Simulation summary

Within r2SCAN+D3(BJ), a 2D slab of monoclinic IrHgCl$_{6}$ (space group #5) (number of layers: 1) (remark: doubtful: the average over energy may be far from the value at the Fermi level itself, and can even change the other way) is found to have a density of states within about 0.2 eV of the Fermi energy of 0.614 states/eV per atom.
Within r²SCAN, monoclinic TaZrC$_{2}$ (space group #12) is found to have a density of states within about 0.2 eV of the Fermi energy of 0.259 states/eV per atom.
Within r²SCAN, the (110) surface of TiIrCoAl (space group P4mm) (4.3 Å film) is found to have a density of states within about 0.2 eV of the Fermi energy of 0.719 states/eV per atom.
rhombohedral ScYSe$_{2}$ (space group #160) was studied in BEEF-vdW, where its density of states within about 0.2 eV of the Fermi energy equals 0.345 states/eV per atom and its average electron speed at the Fermi level equals 2.732 10⁵ m/s.
Within r²SCAN, the (10$\bar{1}$0) surface plane of rhombohedral ScCaSe$_{2}$ (space group #166) (6.8 Å slab) is found to have a density of states within about 0.2 eV of the Fermi energy of 0.668 states/eV per atom.
The (110) surface plane of tetragonal InAg$_{4}$Sc$_{5}$ (space group #123) (9.6 Å slab) was studied in PBEsol, where its density of states within about 0.2 eV of the Fermi energy equals 1.028 states/eV per atom.
Within r2SCAN+SOC, the (11$\bar{2}$0) surface plane of hexagonal Ti$_{2}$PBi (space group #194) (7.3 Å slab) is found to have a density of states within about 0.2 eV of the Fermi energy of 0.680 states/eV per atom.
Within HSE06, the (010) surface plane of orthorhombic Ga$_{2}$CuSc (space group #63) (9.6 Å slab) is found to have a density of states within about 0.2 eV of the Fermi energy of 0.395 states/eV per atom.
Within r2SCAN+rVV10, W4Ni3 (space group Cm) is found to have a density of states within about 0.2 eV of the Fermi energy of 0.861 states/eV per atom.
The (10$\bar{1}$0) surface plane of hexagonal FeNb$_{6}$As$_{2}$ (space group #189) (18.3 Å slab) was studied in r2SCAN-L, where its density of states within about 0.2 eV of the Fermi energy equals 0.767 states/eV per atom.
The (110) surface of Ru2Pt2NiAl5 (space group P4/mmm) (4.3 Å film) was studied in optPBE-vdW (remark: doubtful), where its density of states within about 0.2 eV of the Fermi energy equals 0.746 states/eV per atom.
The (111) surface of MgGa3 (space group Pm-3m) (7.2 Å film) was studied in PBEsol (remark: doubtful: the k-mesh, or the interpolation on it, may be too coarse), where its density of states within about 0.2 eV of the Fermi energy equals 0.503 states/eV per atom.
tetragonal FeHfGe (space group #129) was studied in N12, where its density of states within about 0.2 eV of the Fermi energy equals 0.565 states/eV per atom.
The (001) surface plane of tetragonal ZnNiAs (space group #129) (11.0 Å slab) was studied in PBEsol, where its density of states within about 0.2 eV of the Fermi energy equals 0.604 states/eV per atom.
The (110) surface plane of cubic GaPdY$_{2}$ (space group #225) (7.4 Å slab) was studied in PBEsol, where its density of states within about 0.2 eV of the Fermi energy equals 0.787 states/eV per atom.
Within HSE06, a (0001) film of Mg4PdZn2 (about 7 Å thick (on the ordered crystal's own axes), with Li for the outermost Mg) is found to have a density of states within about 0.2 eV of the Fermi energy of 0.421 states/eV per atom.